| compound | system | method | remark | vertical electron affinity [eV] |
|---|---|---|---|---|
| gaseous TaS | name: tantalum monosulfide | CCSD(T)//ωB97X-D3(BJ) | not checked against measurements; includes a large, rough spin-orbit shift; a ground state's spin is unsure; spin-contaminated | 1.10 |